First-principles data

Q: What does DFT-r2SCAN give for the (101) ScZrCo2Al surface in Imm2 (Al-terminated, with Zr beneath and, on the other side, Sc-terminated, with 2 Co beneath)?
A: The average surface energy is 2.06 J/m^2 and the average isotropic surface stress (positive = tensile) is 2.0 N/m.

Task: estimate the DFT-r2SCAN result for the (010) SrMg2O3 surface in Immm (SrMg2O3-terminated, with SrMg2O3 beneath, from the bulk band edges).
Answer: ionization energy 4.97 eV

Q: What does DFT-HSE06 give for the (001) SrCaYBiO6 surface in P-1 (terminated by 2 O, with YBi beneath, from the bulk band edges)?
A: The conduction band minimum below the vacuum level is 2.84 eV.

Task: estimate the r2SCAN with HSE06 band edges result for hydrogen at an interstitial site in Al2MoO6 in P42/mnm (remark: further charges may be stable).
Answer: unpaired-electron count n_unp at a net charge of +1 0.00 and unpaired-electron count n_unp at a net charge of 0 1

Q: What does r2SCAN with HSE06 band edges give for magnesium at the indium position in Cu2ScInO4 in P-3m1 (under the most favorable growth conditions for the defect) (remark: further charges may be stable)?
A: The formation energy E_f of the defect with charge -1 for a Fermi level at the top of the valence band is 1.00 eV.

Q: What does DFT-r2SCAN give for the (111) surface of Al in Im-3m (ending in half a plane of Al over Al)?
A: The outward relaxation of surface Al atoms relative to the slab center is -0.28 Å.

Q: What does DFT-r2SCAN give for the (111) surface of NdP in Fm-3m (ending in half a plane of Nd over P)?
A: The outward relaxation of surface Nd atoms relative to the slab center is -0.36 Å.

Q: What does r2SCAN+rVV10 with HSE06 band edges give for lithium at the calcium position in Ca3In2As4 in Pnnm (site 2a: 0 0 0)?
A: The charge-state transition level (0/-) referenced to the VBM is 0.01 eV and the charge-state transition level (0/-) under the CBM is 0.86 eV.